Mg8Rh3Au [C2/m] | DFT-r2SCAN | density ρ 5.595 g/cc | average nearest-neighbor distance ⟨dNN⟩ 2.665 angstrom | lattice constant a 9.016 angstrom | unit-cell parameter b 9.011 angstrom | c lattice constant 5.588 angstrom | angle between the a and c axes of the conventional cell 113.7 °